DFT results

Hf2 Mo1 Si2 Ta1 (010) (Pmc2_1), 16.5-Å-thick slab by HSE06 hybrid DFT (remark: doubtful: it includes the strain energy of another functional's geometry) => surface energy 2.82 J m⁻²
P1 Pd1 Ru1 (110) (F-43m), 5.9-Å-thick slab by HSE06 hybrid DFT (remark: doubtful: it includes the strain energy of another functional's geometry) => surface energy 1.64 J m⁻²
Ag1 Ba1 Mg1 (100) (P4/nmm), 9.4-Å-thick slab by r2SCAN+SOC => surface energy 0.54 J m⁻²
HgIn2PbCl4 (C2/m), (010) surface, 10.8 Å film by PET-OMat-S (machine-learned potential) => surface energy 0.14 J m⁻²
C5 Nb2 Ti3 (100) (C2/m), 8.9-Å-thick slab by SevenNet-l3i5 (machine-learned potential) => surface energy 3.47 J m⁻²
Hf1 N2 Zn1 (11-20) (R-3m), 6.6-Å-thick slab by PET-OMAD-S (machine-learned potential) => surface energy 1.21 J m⁻²
Al1 Ca1 Cu2 (11-20) (R3m), 6.3-Å-thick slab by r2SCAN meta-GGA => surface energy 1.17 J m⁻²
Al6 Ni5 Pt1 (010) (Cmmm), 18.5-Å-thick slab by DFT-LDA (remark: doubtful: it includes the strain energy of another functional's geometry) => surface energy 1.90 J m⁻²